First-principles data

When Ba2SrTi2O7 in I4/mmm is calculated with r2SCAN, the self-trapped hole (STH) level above E_v is 1.39 eV and the self-trapping energy for holes is 0.47 eV. We ran r2SCAN on ScZr4N4 in I4/m and found that its modulus of elasticity in shear is 129 GPa and its elastic modulus (E) is 320 GPa. We ran PBEsol on chalcopyrite AgGaS2 in I-42d and found that its theoretical E_gap is 0.93 eV. In the lab, it shows a band gap of 2.62 eV (298 K). We ran r2SCAN on a (110)-oriented Y4C5 surface in Pbam and found that its electron work function is 3.55 eV.